Simulation summary

Calculations on CHCNH₂ on Al/Cu-terminated η2-CuAl(001) (axis setting b < c < a) with rev-vdW-DF2 yield a shortest bond from adsorbate C to surface Al of 2.08 Å, a C-H bond length within the adsorbate of 1.11 Å, a C-C bond length within the adsorbate of 1.42 Å, a C-N bond length within the adsorbate of 1.34 Å and a N-H bond length within the adsorbate of 1.02 Å.